Simulation summary

| Compound | Space group | System | Theory | Remark | Magnetization M [μB/atom] | experiment |
|---|---|---|---|---|---|---|
| intermetallic Ag4Co | Ibam, #72 | uniaxially strained by +1.5% along [100] | rev-vdW-DF2 | - | 0.31 | - |
| double perovskite Sr2FeMoO6 | I4/m, #87 | - | HSE06 | doubtful | 0.40 | saturation moment per atom = 0.39 μB (double perovskite, highly B-site ordered sample, highest value obtained) |
| Co5Al | P4/mmm | - | HSE06 | - | 1.59 | - |
| Sr3HfMn2O9 (strontium hafnium manganese oxide) | P-3m1, #164 | - | r2SCAN | - | 0.00 | - |